Cs6MgGe6Si2 (Fmm2, no. 42), temperature: 300, carriers: electrons, doping: 19 by r2SCAN => P-wave modulus M as provided to AMSET 23 GPa